When N/Cl anion-site codoped P21/c monoclinic ZrO2 at 1.56% and 1.56% of anion sites respectively (fully relaxed Zr32O62NCl supercell) is calculated with HSE06 on r2SCAN+rVV10 geometries (remark: not checked against measurements), the top of the occupied states relative to that of the polar Pca2_1 phase, anion-aligned is -0.05 eV and the ΔE_CBM vs polar Pca21 phase (anion alignment) is -0.22 eV. We ran PBEsol ΔSCF on r2SCAN+rVV10 geometries on a surface O atom (bonded to H and Si, and to Al of the adsorbate; donating an H bond to O; level with the adsorbate-free surface's top heavy atom) beside the adsorbed product of the step O-AlMeCl* + O3 → O-AlCl(CH2-OOOH)* (earlier: AlMe2Cl monomer binds at O-H and loses Me as CH4) on α-cristobalite SiO2(101) with 4.9 single silanols per nm² (coverage 0.61 per nm²) (remark: its lab check passed, but had no case like this; the product may have lower forms) and found that its O 1s binding energy (referenced to the vacuum level of the adsorbate-free surface, calibrated to one measured line) is 539.29 eV and its XPS chemical shift of O 1s from the substrate component is 1.35 eV. We ran DFT (r2SCAN) on an In atom (with a share of the trapped electrons; neighbours O at 2.03, 2.10 and 2.21 Å; nearest metal In at 2.71 Å; 3.85 Å from the defect) at interstitial H (charge -1; as a hydroxyl; nearest metals Zn at 2.4 Å, Zn at 2.7 Å, In at 2.7 Å, In at 2.9 Å and In at 2.9 Å) in amorphous multicomponent oxide with In, Ga and Zn cations in a mole ratio of 3:1:1 (remark: such values missed their lab check, which had only other elements; a learned potential made the glass; metals trap two of the electrons, and in HSE06 such forms are almost never as stable as charge +1; includes a lasting rearrangement of the glass) and found that its nuclear quadrupole interaction constant C_Q(¹¹⁵In) is 272 MHz and its electric-field-gradient (EFG) asymmetry η is 0.69. When (111) cleavage through a layer of substitutional Ti on Rh sites in rhodium (Fm-3m) (Γ_Ti = 4.0 nm⁻² (1 per 4 primitive 2D cells), cell charge q = 0, cleaved between atomic planes spaced by 2.19 Å) is calculated with DFT (r2SCAN) (remark: r2SCAN probably overstates the clean faces' magnetism), the rigid decohesion energy at an opening of 0.25 Å is 0.435 J/m², the rigid decohesion energy at an opening of 0.45 Å is 1.096 J/m², the rigid decohesion energy at an opening of 0.49 Å is 1.236 J/m², the rigid decohesion energy at an opening of 0.65 Å is 1.789 J/m², the rigid decohesion energy at an opening of 0.9 Å is 2.567 J/m² and the rigid decohesion energy at an opening of 1.4 Å is 3.677 J/m².